We ran r2SCAN+rVV10 on trigonal MgAs2O6 [#162] and found that its magnetic moment per atom is 0.00 μB/atom.
When inverse perovskite Ba3PbO is calculated with r²SCAN, the magnetic moment per atom is 0.00 μB/atom.
We ran r2SCANh on monoclinic Ag8ScGa7O16 [#12] and found that its magnetic moment per atom is 0.00 μB/atom.
When cubic Au2TiAl [#225] is calculated with r²SCAN, the magnetic moment per atom is 0.00 μB/atom.
We ran r2SCAN+rVV10 on monoclinic Ca3PdGe3 [#12] and found that its magnetic moment per atom is 0.00 μB/atom.
We ran r2SCAN+rVV10 on tetragonal Rh4Sn5 [#116] and found that its magnetic moment per atom is 0.00 μB/atom.
When Hf3N2 [Immm] is calculated with r²SCAN, the magnetic moment per atom is 0.00 μB/atom.
We ran r²SCAN on LaAlGe2O7 [P21/c] and found that its magnetic moment per atom is 0.00 μB/atom.
We ran HSE06 on monoclinic CuTi2O5 [#15] and found that its magnetic moment per atom is 0.00 μB/atom.
When monoclinic Ba2Mg2MnF10 [#12] is calculated with r2SCAN+U (remark: the magnetic order is undecided), the magnetic moment per atom is 0.33 μB/atom.
We ran HSE06 on tetragonal BaAg2GeS4 [#121] and found that its magnetic moment per atom is 0.00 μB/atom.
When cubic PaB12 [#225] is calculated with r²SCAN, the magnetic moment per atom is 0.00 μB/atom.